DFT results

## WP3O9 (space group Cc), (10-1) slab, P termination above O and, on the other side, O termination above O, O and W
r2SCAN+U results
average surface energy: 0.88 J m⁻²
E_CBM − ESS (lowest unoccupied surface state): 1.95 eV
mean direction-averaged surface stress (tensile positive): -0.4 N/m

## La2Pd4P3 (space group I-4m2), (101) slab, half a plane of La termination above Pd, La and P and, on the other side, half a plane of La termination above Pd
DFT-r2SCAN results
average surface energy: 1.37 J m⁻²
mean direction-averaged surface stress (tensile positive): 0.7 N/m